DFT results

When Ir<sub>2</sub>CuAl<sub>4</sub> (R-3m) (+0.75% shear strain between [1-100] and [11-20]) is calculated with DFT (r2SCAN), the lowest optical phonon frequency at Γ (imaginary shown as negative) is 73.77 cm-1.
We ran DFT (r2SCAN) on ZnScSe<sub>2</sub> (R-3m) and found that its lowest optical phonon frequency at Γ (imaginary shown as negative) is 70.22 cm-1, its ab-plane electron-phonon resistivity at room temperature is 69.40 μΩ·cm, its c-axis electron-phonon resistivity at room temperature is 44.58 μΩ·cm, its λ<sub>ep</sub> is 0.379 and its average distance an electron travels between collisions at room temperature is 4.215 nm.
We ran r²SCAN+rVV10 on Ti<sub>2</sub>Se<sub>3</sub>Te (P-6m2) and found that its lowest optical phonon frequency at Γ (imaginary shown as negative) is 12.89 cm-1.
We ran DFT (r2SCAN) on WMoIrCo (Pmmm) and found that its lowest optical phonon frequency at Γ (imaginary shown as negative) is 123.9 cm-1.